When Ge2TeSSe2 (P2_1) is calculated with PBEsol+D3(BJ) (remark: doubtful: it includes the strain energy of another functional's geometry), the energy of mixing from GeSSe and GeTeSe in the P21/c structure is 12.74 meV/atom.